* Sc2NaTe4 (P2/m): PBEsol phonon-limited resistivity at 300 K along the best direction 35.31 μΩ cm, ratio of the highest to the lowest resistivity by direction 258.60, phonon-limited resistivity at 77 K by Ziman's formula 11.33 μΩ cm, rise of the phonon-limited resistivity with temperature at 300 K 0.348 % per K, Drude lifetime of the electrons at 300 K 12.9 fs, plasma energy in PBEsol 2.61 eV
* tetragonal Al$_{2}$Au$_{2}$Ba$_{2}$O$_{5}$Sr (I4/mmm): G0W0 with spin-orbit coupling computed band gap 1.66 eV
* trigonal Ba$_{2}$InLiTe$_{3}$ (P$\bar{3}$m1): HSE06 computed band gap 1.39 eV
* monoclinic CdSb$_{8}$Zn$_{3}$ (P2$_{1}$), temperature: 300: r²SCAN+rVV10 lattice thermal conductivity along c at 300 K by the Boltzmann equation in r2SCAN 3.76 W/(m K)
* In4Ge4O13F (F-43m), (111) surface: r²SCAN+rVV10 surface energy 1.12 J/m2
* TiW3B4 (Pmm2): r2SCAN computed band gap 0.00 eV
* monoclinic BaCu$_{14}$O$_{8}$ (C2/c): r²SCAN+U shear modulus 7 GPa, Young's modulus 21 GPa
* tetragonal Al$_{2}$Ni$_{3}$Zn (P4/mmm), spin-orbit: if heavy: r2SCAN phonon-limited resistivity at 300 K along the best direction in r2SCAN, with any correction for spin-orbit coupling 7.06 μΩ cm, ratio of the highest to the lowest resistivity by direction in r2SCAN, with any correction for spin-orbit coupling 1.02, phonon-limited resistivity at 77 K by Ziman's formula in r2SCAN, with any correction for spin-orbit coupling 1.09 μΩ cm, rise of the phonon-limited resistivity with temperature at 300 K in r2SCAN, with any correction for spin-orbit coupling 0.367 % per K, Drude lifetime of the electrons at 300 K in r2SCAN, with any correction for spin-orbit coupling 16.1 fs, plasma energy in r2SCAN, with any correction for spin-orbit coupling 6.54 eV